O vacancy near the interface of an amorphous HfO2 layer on a MoS2 monolayer, 6.1 Å into the amorphous HfO2 from interface 2, at a site bonded to 3 Hf by HISS (remark: one site in one model; one charge is only metastable; the same calculation in HSE06 missed its lab check) => E(+1/0) − Ev, 1L-MoS2 3.32 eV
O vacancy near the interface of an amorphous Al2O3 layer on a MoS2 monolayer, 4.8 Å into the amorphous Al2O3 from interface 2, at a site bonded to 3 Al by HSE06+D3(BJ) (remark: one site in one model; one charge is only metastable; this method missed its lab check) => E(+1/0) − Ev, 1L-MoS2 3.11 eV, depth of the (+1/0) trap level below the conduction band edge of monolayer MoS2 -0.99 eV, +1/0 trap level above the valence band edge of amorphous Al2O3 4.02 eV, depth of the (+1/0) defect level below the conduction band edge of amorphous Al2O3 1.42 eV